DFT results

compound  case  functional  remark  result
O vacancy with extra NH, near the a-Al2O3/a-In3GaZn2O8 interface  0.4 Å into the amorphous In3GaZn2O8 from interface 1  HSE06 hybrid DFT  one site in one model; the passivant doesn't stay bonded at the defect; its depth differs with its charge  total spin magnetization in charge state +5 1 μ_B; peak single-atom spin from Hirshfeld population analysis, on N, in the +5 charge state 0.62 μ_B
C on Ga's site with added H near the interface of Al2O3 on GaN(0001)  1.3 Å into the GaN from interface 1, the Ga face, (0001), of GaN against Al2O3  HSE06 hybrid DFT  one site in one model; the passivant doesn't stay bonded at the defect  total spin magnetization in charge state +1 1 μ_B; peak single-atom spin from Hirshfeld population analysis, on C, in the +1 charge state 0.48 μ_B
single F atom on free-standing 1L h-BN with a 5-7-7-5 Stone–Wales defect  the relaxed defect's two sides differ, and one is called the upper, at the transition state for passing through  HSE06-D3(BJ) on r2SCAN+rVV10 geometries  bonds of the sheet break open; the atom heals the defect  total spin magnetic moment 1 μ_B; calculated gap between the highest occupied and lowest unoccupied states at Γ for a sheet supercell of 72 atoms 2.72 eV
Si on C's site near the interface of SiO2 on 4H-SiC(1-100)  0.2 Å into the amorphous SiO2 from interface 2, at a site bonded to 1 O + 3 Si  HSE06 hybrid DFT  one site in one model  total spin magnetization in charge state 0 0.00 μ_B; Si–O bond length, the shortest bond of the Si atom, in charge state 0 1.655 Å; Q(Si) from IAO analysis, charge state 0 0.36 e
single Si atom on freestanding graphene with one O-substituted nanopore (six-carbon ring removed, all 6 rim C atoms replaced)  where it lands  r2SCAN+rVV10  bonds of the sheet break open  total spin magnetic moment 0.00 μ_B
an O vacancy with added H and OH near the interface of GeO2 on Ge(001)  0.4 Å into the amorphous GeO2 from interface 1  HSE06 hybrid DFT  one site in one model  total spin magnetization in charge state +1 1 μ_B; peak single-atom spin from Hirshfeld population analysis, on Ge, in the +1 charge state 0.45 μ_B
O-deficient site (V_O) with added H close to the a-La2O3/a-SiO2 interface  3.1 Å into the amorphous La2O3 from interface 1  HSE06 hybrid DFT  one site in one model  total spin magnetization in charge state -1 0.00 μ_B; H–La bond length, the shortest bond of the H atom, in charge state -1 2.369 Å; Q(H) from IAO analysis, charge state -1 -0.31 e; peak single-atom spin from Hirshfeld population analysis, on La, in the -1 charge state 0.13 μ_B
near-interface hydrogen interstitial in Al2O3/4H-SiC(0001)  0.2 Å into the amorphous Al2O3 from interface 2, the C face, (000-1), of 4H-SiC against Al2O3, bonded to 1 C at charge +1, bonded to 1 C at charge -1  HSE06 hybrid DFT  one site in one model  total spin magnetization in charge state +1 0.00 μ_B; H–C bond length, the shortest bond of the H atom, in charge state +1 1.096 Å; Q(H) from IAO analysis, charge state +1 0.17 e
Ga on Si's site near the interface of Si3N4 on the polar faces of Al0.25Ga0.75N  4.0 Å into the amorphous Si3N4 from interface 1, the metal face, (0001), of Al0.25Ga0.75N against Si3N4, at a site bonded to 4 N  HSE06 hybrid DFT  one site in one model  total spin magnetization in charge state -1 0.00 μ_B; Ga–N bond length, the shortest bond of the Ga atom, in charge state -1 1.831 Å; Q(Ga) from IAO analysis, charge state -1 0.88 e
O vacancy plus Cl close to the interface between orthorhombic-phase Hf0.5Zr0.5O2(100) and amorphous Al2O3  0.0 Å into the amorphous Al2O3 from interface 1  HSE06 hybrid DFT  one site in one model  total spin magnetization in charge state -1 0.00 μ_B; Cl–Al bond length, the shortest bond of the Cl atom, in charge state -1 2.399 Å; Q(Cl) from IAO analysis, charge state -1 -0.07 e
an O vacancy with added 2 H near the interface of amorphous HfO2 on amorphous SiO2  5.5 Å into the amorphous HfO2 from interface 1  HSE06 hybrid DFT  one site in one model  total spin magnetization in charge state 0 0.00 μ_B
Ga substituting for Si near the Si3N4/GaN interfaces on both polar faces  5.6 Å into the amorphous Si3N4 from interface 1, the Ga face, (0001), of GaN against Si3N4, at a site bonded to 4 N  HSE06 hybrid DFT  one site in one model; its depth differs with its charge  total spin magnetization in charge state +1 0.00 μ_B; Ga–N bond length, the shortest bond of the Ga atom, in charge state +1 1.832 Å; Q(Ga) from IAO analysis, charge state +1 0.94 e
interstitial hydrogen close to the interface of a-HfO2 on 1L WSe2  5.6 Å into the amorphous HfO2 from interface 2, bonded to 1 O at charge +1, bonded to 3 Hf at charge -1  HSE06+D3(BJ)  one site in one model  total spin magnetization in charge state +1 0.00 μ_B; H–O bond length, the shortest bond of the H atom, in charge state +1 0.968 Å; Q(H) from IAO analysis, charge state +1 0.35 e
one N2 molecule on free-standing monolayer 1H-MoS2 with a vacancy of one Mo and all its six S neighbours  at the transition state for passing through  RPBE-D3(0) on r2SCAN+rVV10 geometries  the gas bonds to the opening on its way, and may stay there; the molecule can also react with the sheet  total spin magnetic moment 6 μ_B
extra O atom at an interstitial site near the amorphous Al2O3/amorphous InGaZn4O7 interface  5.7 Å into the amorphous InGaZn4O7 from interface 1, bonded to 1 Ga + 2 Zn at charge +1, bonded to 3 Ga at charge -2  HSE06 hybrid DFT  one site in one model; the defect moves or rebonds away from this site  total spin magnetization in charge state 0 0.00 μ_B; O–Ga bond length, the shortest bond of the O atom, in charge state 0 1.789 Å; Q(O) from IAO analysis, charge state 0 -1.12 e
SiO2 on (001)-oriented Si (structure model 2)  Si dangling bond (backed by three Si, a centre of the Pb family) with added H near the interface, 1.1 Å into the Si from interface 1  HSE06 hybrid DFT  one site in one model  total spin magnetization in charge state 0 0.00 μ_B
extra O atom at an interstitial site near the amorphous ZrO2/amorphous Al2O3 interface  1.5 Å into the amorphous Al2O3 from interface 1, bonded to 1 Al + 3 Zr at charge +2, bonded to 3 Al + 1 Zr at charge -2  HSE06 hybrid DFT  one site in one model  total spin magnetization in charge state -2 0.00 μ_B; O–Al bond length, the shortest bond of the O atom, in charge state -2 1.840 Å; Q(O) from IAO analysis, charge state -2 -0.88 e
single H atom on free-standing monolayer 1H-WSe2 with two Se vacancies, one per face, as close together as possible  where it lands  RPBE-D3(0) on r2SCAN+rVV10 geometries  -  total spin magnetic moment 1 μ_B
near-interface H interstitial at HfO2 on GaN(0001)  1.2 Å into the GaN from interface 1, the Ga face, (0001), of GaN against HfO2, bonded to 1 N at charge +1, bonded to 1 Ga + 1 Hf at charge -1  HSE06 hybrid DFT  one site in one model  total spin magnetization in charge state +1 0.00 μ_B; H–N bond length, the shortest bond of the H atom, in charge state +1 1.018 Å; Q(H) from IAO analysis, charge state +1 0.25 e
near-interface O interstitial in the o-Hf0.5Zr0.5O2(100)/a-SiO2 stack  3.0 Å into the orthorhombic Hf0.5Zr0.5O2 from interface 2, bonded to 1 Hf + 2 Zr at charge +1, bonded to 1 Hf + 2 Zr at charge -2  HSE06 hybrid DFT  one site in one model; the defect moves or rebonds away from this site  total spin magnetization in charge state 0 0.00 μ_B; O–Zr bond length, the shortest bond of the O atom, in charge state 0 2.028 Å; Q(O) from IAO analysis, charge state 0 -0.79 e
interstitial H near the interface of amorphous Al2O3 on β-Ga2O3(-201)  5.0 Å into the β-Ga2O3 from interface 2, bonded to 1 O at charge +1, bonded to 2 Ga at charge -1  HSE06 hybrid DFT  one site in one model  total spin magnetization in charge state -1 0.00 μ_B; H–Ga bond length, the shortest bond of the H atom, in charge state -1 1.685 Å; Q(H) from IAO analysis, charge state -1 -0.16 e
single Br atom on free-standing 1L h-BN with a four-atom vacancy of one N plus its three first neighbours  at its deepest site  RPBE-D3(0) on r2SCAN+rVV10 geometries  bonds of the sheet break open  total spin magnetic moment 1 μ_B; largest counter-aligned local moment, magnitude within its PAW sphere 0.34 μ_B; m_max in the PAW sphere 0.54 μ_B
one Cl atom on suspended monolayer h-BN with a tetravacancy from removing one N and its three nearest neighbours, its 6 edge atoms each passivated by one H  where it lands  HSE06-D3(BJ) on r2SCAN+rVV10 geometries  -  total spin magnetic moment 1 μ_B; calculated gap between the highest occupied and lowest unoccupied states at Γ for a sheet supercell of 74 atoms 1.23 eV
O vacancy plus F close to the interface between SiO2 and a polar face of GaN  1.4 Å into the amorphous SiO2 from interface 2, the N face, (000-1), of GaN against SiO2  HSE06 hybrid DFT  one site in one model; its depth differs with its charge  total spin magnetization in charge state -1 0.00 μ_B; F–Si bond length, the shortest bond of the F atom, in charge state -1 1.599 Å; Q(F) from IAO analysis, charge state -1 -0.55 e
atomic Ir incorporated interstitially in silicon-rich a-SiN:H ([H] = 13 at.%)  charge 0, mean over cells  r2SCAN meta-GGA  the glass is a bond-switching model  M_tot at the migration IS 1 μ_B; nearest-neighbor distance of Ir in the initial state of migration 1.96 Å; host strain energy at the start of the migration path 4.61 eV
interstitial oxygen near the interface of SiO2 with Si0.75Ge0.25(001) pseudomorphically strained to Si  1.7 Å into the Si0.75Ge0.25 from interface 1, bonded to 3 Si at charge +2, bonded to 2 Si at charge 0  HSE06 hybrid DFT  one site in one model  total spin magnetization in charge state 0 0.00 μ_B; O–Si bond length, the shortest bond of the O atom, in charge state 0 1.640 Å; Q(O) from IAO analysis, charge state 0 -0.91 e
a-HfO2/a-Al2O3 interface with a nearby oxygen vacancy  5.5 Å into the amorphous HfO2 from interface 1, at a site bonded to 3 Hf  HSE06 hybrid DFT  one site in one model  total spin magnetization in charge state 0 0.00 μ_B; shortest Hf···Hf separation across the vacancy, charge state 0 3.38 Å
V_S–H complex near the a-Al2O3/1L-MoS2 interface  1.5 Å into the monolayer MoS2 from interface 1  HSE06+D3(BJ)  one site in one model  total spin magnetization in charge state -1 2 μ_B; H–Mo bond length, the shortest bond of the H atom, in charge state -1 2.030 Å; Q(H) from IAO analysis, charge state -1 -0.20 e; peak single-atom spin from Hirshfeld population analysis, on Mo, in the -1 charge state 0.66 μ_B
one Cl atom on free-standing pristine monolayer 1H-WSe2  where it lands  rev-vdW-DF2 on r2SCAN+rVV10 geometries  -  total spin magnetic moment 1 μ_B
an O vacancy near the interface of Al2O3/SiO2 on Si(001)  0.0 Å into the amorphous SiO2 from interface 4, the lower (001) face of Si against SiO2, at a site bonded to 2 Si  HSE06 hybrid DFT  one site in one model  total spin magnetization in charge state 0 0.00 μ_B; shortest Si···Si separation across the vacancy, charge state 0 2.48 Å
interstitial O near the interface of amorphous HfO2 on amorphous InGa3Zn2O8  3.1 Å into the amorphous HfO2 from interface 1, bonded to 1 Hf + 2 O at charge +2, bonded to 4 Hf at charge -2  HSE06 hybrid DFT  one site in one model; the defect moves or rebonds away from this site  total spin magnetization in charge state 0 0.00 μ_B; O–Hf bond length, the shortest bond of the O atom, in charge state 0 1.967 Å; Q(O) from IAO analysis, charge state 0 -0.78 e
extra Cu atom at an interstitial site near the amorphous HfO2/amorphous In3GaZn2O8 interface  0.5 Å into the amorphous In3GaZn2O8 from interface 2, bonded to 4 O + 1 Zn at charge +3, bonded to 2 O + 1 Zn at charge +1  HSE06 hybrid DFT  one site in one model  total spin magnetization in charge state +2 1 μ_B; Cu–O bond length, the shortest bond of the Cu atom, in charge state +2 1.850 Å; Q(Cu) from IAO analysis, charge state +2 1.26 e; peak single-atom spin from Hirshfeld population analysis, on Cu, in the +2 charge state 0.71 μ_B